First-principles data

Ba2Pt6SiAs [R-3m], (11-20) surface, 10.0 Å film
functional: MACE-MPA-0 (machine-learned potential)
surface formation energy: 0.90 J m-2

ScPdAuAg [No. 119], (100) facet, 8.0-Å-thick slab
functional: PET-MAD-S 1.6 (machine-learned potential)
surface formation energy: 1.41 J m-2